First-principles data

At the rev-vdW-DF2 level, AlH(CH3)2(a) → Al(CH3)2(a) + H(a) on CoAl(110)-Al/Co (remark: this method missed its lab check; it probably has a faster way to split) shows an activation energy from the adsorbed reactant of 0.03 eV and an apparent activation energy relative to the gas-phase reactant of -2.53 eV. According to hybrid DFT (HSE06), an O vacancy with added N near the interface of amorphous Al2O3 on bixbyite In2O3(001) (0.0 Å into the bixbyite In2O3 from interface 1) (remark: one site in one model) has a net magnetic moment (spin only) in charge state +1 of 0.00 μB, a shortest bond length of the N atom, to O, charge state +1 of 1.488 Å and an IAO charge on the nitrogen atom (q = +1) of -0.61 e. At the transition-state theory on rev-vdW-DF2//r2SCAN+rVV10 level, the reaction Si-H* + Ru(tmm)(CO)3 → Si-Ru(CO)3(tmm·H)* (Ru(tmm)(CO)3 = tricarbonyl(trimethylenemethane)ruthenium) at a full inhibitor layer of butylphosphonic acid (bound by BuPO3H2 + H* → PC4H10O3* + H2; 5.1 per nm²), less one molecule per cell, on Si(100)-(2×1) with H-Si-Si-H surface dimers (one H per dimer atom) (supercell area 1.18 nm², p_gas = 10 Pa) (remark: not checked against measurements; a surface atom is drawn up, over an unknown barrier; from a constrained structure, not a true saddle; other bonds change too; the final products' energy is unknown; with estimated vibrations) shows a log10 of the net turnover frequency in s⁻¹ at 150 °C, neglecting competing reactions of -60.9, a log10 of the net turnover frequency in s⁻¹ at 250 °C, neglecting competing reactions of -49.1 and a log10 of the net turnover frequency in s⁻¹ at 350 °C, neglecting competing reactions of -41.1. At the rev-vdW-DF2//r2SCAN+rVV10 level, the removal of one surface atom as TiCl4(g) on TiN(111), with a full layer of O in the places of the next N, after adsorbing 9.7 Cl per nm² (0.93 nm² surface cell) (remark: not checked against measurements; a rebuilt layer, which a real surface needn't reach; an upper bound) shows a removal energy of the most easily removed site found, with surface species providing any ligands of 5.60 eV. According to RPBE//r2SCAN+rVV10, the reaction PH2* → PH* + H* (decomposition of an adsorbed fragment; the group's H moves to a surface C atom that is two bonds from its site) at two neighbouring top atoms (C-PH2 and bare C) on otherwise H-covered 4H-SiC(000-1) (0.98 nm² cell) (remark: not checked against measurements) has an E_rxn of -0.94 eV. At the DFT (r2SCAN) level, an O atom (bonded to 2 In and 1 Ga; 2.83 Å from the defect) at interstitial H (charge +1; as a hydroxyl; nearest metals Ga at 2.5 Å, Ga at 2.6 Å, In at 2.6 Å, In at 2.7 Å and In at 2.7 Å) in amorphous InGaZnO4 (cooled at 3 K/ps) (remark: not checked against measurements; a learned potential made the glass; without the cell's charged background, about 0.2 eV higher per unit of positive charge; with the core hole its sign may differ) shows an O 1s binding energy shift in the initial-state approximation, relative to the O mean in the pristine film of 0.09 eV and a ΔE_B(O 1s, initial state) with respect to the same site in the defect-free cell of 0.03 eV. At the r2SCAN+rVV10 level, the band of the symmetric N-C stretch of CH3 bonded to N (mixed with the rock of CH3 bonded to N; 3 modes per cell) at the reacting site after the step Si-H* + Hf(NMe2)4 → Si-Hf(NMe2)3* + HNMe2 on H-passivated Si0.5Ge0.5(100)-2×1 surface with one H atom per dimer atom (cell area 1.2 nm²) (remark: one random arrangement of the alloy; the product may have lower forms) shows a ν̃_harm of the band's lowest-wavenumber component of 956 1/cm, a harmonic wavenumber of the highest mode in the band of 971 1/cm, a harmonic vibrational frequency for an electric field normal to the surface of 965 1/cm and a harmonic vibrational frequency (E ∥ surface) of 959 1/cm. According to PBE0-D3(BJ), the gas-phase reaction AlMe2(OiPr) + NH3 → AlMe2(NH2) + iPrOH has a magnitude of the imaginary frequency at the transition state of 918 1/cm, a TS N-H bond distance (cleaving bond) of 1.404 Å, a TS Al-O bond distance (cleaving bond) of 1.911 Å, a forming O-H bond length in the transition state of 1.145 Å and a forming Al-N bond length in the transition state of 1.922 Å. At the DFT (r2SCAN) level, an In atom (neighbours O at 2.16, 2.16, 2.20, 2.22, 2.23 and 2.31 Å; nearest metal Zn at 3.05 Å; 5.56 Å from the defect) at an O vacancy (charge +1; the missing O was bonded to 4 Zn; nearest metals Zn at 2.0 Å, Zn at 2.1 Å, Zn at 2.2 Å, Zn at 3.2 Å and Zn at 3.3 Å) in amorphous indium gallium zinc oxide with an atomic ratio of In:Ga:Zn = 1:1:4 (remark: not checked against measurements; a learned potential made the glass; this method's Ga and In couplings were 30 to 70% too small in two measured radicals; the isotropic part lacks core polarization; this form is never the stable one in HSE06) shows an isotropic part of the ¹¹⁵In hyperfine tensor of 85.8 MHz, a weakest principal hyperfine coupling to the indium-115 nucleus of 83.9 MHz, a principal ¹¹⁵In hyperfine coupling constant of intermediate magnitude of 84.1 MHz and a ¹¹⁵In hyperfine interaction along the principal axis of strongest coupling of 89.5 MHz. According to scalar-relativistic CCSD(T), a free pair of neutral sulfur and arsenic atoms (lowest potential curve found, separated-atom asymptote set to zero) (remark: not checked against measurements) has an interatomic potential at 0.4 Å of 1914.5 eV, an interatomic potential at 0.45 Å of 1411.3 eV, an interatomic potential at 0.5 Å of 1057.4 eV, an interatomic potential at 0.6 Å of 582.5 eV, an interatomic potential at 0.7 Å of 335.7 eV and an interatomic potential at 0.8 Å of 207.2 eV. According to DFT-LDA, tetragonal (P42/nmc) Hf0.5Zr0.5O2 with Ge on 6.25% of the cation sites (clamped to the polar phase's (001) plane at +1% biaxial strain, in its own lowest orientation, one quasi-random Hf15Zr15Ge2O64 cell) (remark: the same calculation in r2SCAN+rVV10 missed its lab check; the tetragonal cell is distorted, and is tetragonal only on average) has an ε_r^S (static, mean) of 30.8, a static ε_zz at fixed strain, z along the film normal and the fourfold axis normal to z of 36.3, a lowest principal low-frequency permittivity at constant strain, electronic plus ionic of 19.5, an intermediate principal value of the clamped static dielectric tensor of 31.6 and a maximum principal static dielectric constant, strain-clamped of 41.4. According to HSE06-D3(BJ)//r2SCAN+rVV10, the reaction O-H* + O-Zr(C5H5)(NMe2)2* → (O)2Zr(C5H5)(NMe2)* + HNMe2 (later ligand exchange; following O-H* + ZrCp(NMe2)3 → O-Zr(C5H5)(NMe2)2* + HNMe2; the grafted Zr is bonded to one O and two OH of the surface) on hydroxylated α-Al2O3(0001), with 15.3 bridging OH per nm² (1.37 nm² cell) (remark: r2SCAN+rVV10 missed its lab check on barriers; no saddle was found) has an energetic span δE, max(E_j − E_i) with state j after state i, desorption included of 0.49 eV. According to CCSD(T)//ωB97X-D3(BJ), the gas-phase dissociation InMe(OH) → InMe + OH (remark: not checked against measurements) has a bond dissociation energy (BDE) at 0 K of 2.43 eV. According to ωB97M-V/C-PCM//B3LYP-D4, the reaction of F⁻ with the SiGe oxide cluster model GeF3-OSiH3 that breaks the Ge–O bond in aqueous solution (extra explicit waters: 3, etchant: 1 M, mechanism: associative, path: alternative to the lowest found) (remark: this method missed its lab check; rough, as a constrained structure stands in for a saddle) has a Gibbs free energy barrier at 25 °C (largest rise from the reactants or any preceding minimum) of 47.8 kJ/mol. According to one-shot HSE06 on r2SCAN+rVV10 orbitals and geometries, a vacuum-separated HfO2 (011) slab containing 8 cation layers and constructed from the monoclinic structure (space group P21/c) (double-sided NH3 adsorption, 1 per side per 37 Å² cell) (remark: this method missed its lab check; sensitive to the arrangement of H; the k-mesh can miss a band edge) has a depth of the bulk valence band maximum below the average of the two surface vacuum levels of 6.89 eV. At the ωB97M-V//ωB97X-D3(BJ) level, the gas-phase dissociative electron attachment e⁻ + CBrI3 → CI3⁻ + Br (remark: not checked against measurements) shows a thermochemical threshold E_th(0 K) of -0.23 eV.